DFT results

Ti2Te2P (R-3m), sheet, 3 layers by rev-vdW-DF2 → electron work function 5.14 eV
Ru, thin (0001)-oriented layer, about 8 Å thick, with cobalt in place of the outermost ruthenium by vdW-DF → electron work function 4.25 eV
SrSi2, thin (001)-oriented layer, about 8 Å thick, with gallium in place of the outermost silicon by r²SCAN+D3(BJ) → electron work function 3.12 eV
Pt2Si(100) surface (I4/mmm), 5.9 Å thick film by PBEsol → electron work function 5.12 eV; vs observed: Pt2Si (I4/mmm): work function 5.6 eV (approximate mid-value of reported values)
Ag, thin (0001)-oriented layer, about 7 Å thick, with copper in place of the outermost silver by PBE → electron work function 4.50 eV
epsilon-Fe(0001) surface, 9.6 Å thick film by PBEsol (remark: doubtful) → electron work function 5.29 eV; vs observed: Fe (Im-3m): work function 4.81 eV
L10 NiFe (P4/mmm), (110) surface, 8.7 Å film by PBEsol → electron work function 4.70 eV
AgP2BiSe6, neutral P vacancy (site 1 of 2) in a sheet, 30-atom supercell by r²SCAN → electron work function 5.59 eV
SnSi3CGe3(010) surface (Cm), 7.6 Å thick film by PBEsol (remark: doubtful) → electron work function 4.55 eV
Hf2NbN3(001) surface (Immm), 19.0 Å thick film by PBEsol → electron work function 3.63 eV
Ni2Au3Al3 (P4mm), (110) surface, 11.5 Å film by PBEsol → electron work function 4.73 eV
TiTaSi2 (P-6m2), (11-20) surface, 8.7 Å film by MS2 → electron work function 3.56 eV
CrNbSe3S, two-dimensional structure by HSEsol (remark: doubtful: this k-mesh is coarse for a metal) → electron work function 5.42 eV
Fe2B (I4/mcm), (101) surface, 8.0 Å film by PBEsol → electron work function 4.41 eV; vs observed: Fe2B (I4/mcm): work function 3.3 eV
beta-brass (CuZn) (Pm-3m), (110) surface, 12.3 Å film by MS2 → electron work function 4.75 eV
CaMgSi, (010) film, about 9 Å thick, with Pb for the outermost Mg by PBEsol → electron work function 3.49 eV